Simulation summary

We ran LDA on the NiAs-type nickel bismuthide (101̄0) surface in P6₃/mmc, no. 194 (film thickness 7.1 Å) (remark: doubtful: it includes the strain energy of another functional's geometry) and found that its surface energy per unit area is 1.1 J/m². When the ZrWGe₂Si₂ (010) surface in Amm2, no. 38 (film thickness 7.1 Å) is calculated with PBE, the average distance from each atom to its closest neighbor is 2.609 angstrom, the film thickness measured between the outermost atomic centers is 5.453 angstrom and the min. internuclear distance is 2.518 angstrom. When a film with its surfaces parallel to the (111) planes of gold (thickness ~12 Å, Ag replacing the outermost Au atoms) is calculated with PBEsol, the electronic DOS in a window of about ±0.2 eV centered on the Fermi energy is 0.290 states/eV per atom. When v_Te× (next to 4 Bi and 2 Sb) in Bi₂Sb₂STe₅ in P1̄, no. 2 (30-atom supercell, elemental reference states) is calculated with LDA (remark: doubtful: it includes the strain energy of another functional's geometry), the defect formation energy is 1.6 eV. When Tiᵢ× in NASICON-type CaTi₄P₆O₂₄ (35-atom supercell, elemental reference states) is calculated with WC (remark: doubtful: it includes the strain energy of another functional's geometry), the defect formation energy is -0.4 eV. When v_O× (next to 1 Ge, 1 Hf and 1 Ti) in HfTi₂GeO₈ in C222, no. 21 (36-atom supercell) is calculated with PBE, the theoretical largest eigenvalue gap in the neighborhood of the Fermi level is 1.464 eV and the theoretical HOMO-LUMO gap is 1.464 eV. We ran r2SCAN on ThFeB4 in Cmmm and found that its magnetization M is 0.3 μ_B/atom. We ran r2SCAN on the MgPbS₂ (010) surface in Pmmn, no. 59 (film thickness 8.5 Å) and found that its average distance from each atom to its closest neighbor is 2.655 angstrom, its film thickness measured between the outermost atomic centers is 5.793 angstrom and its min. internuclear distance is 2.531 angstrom.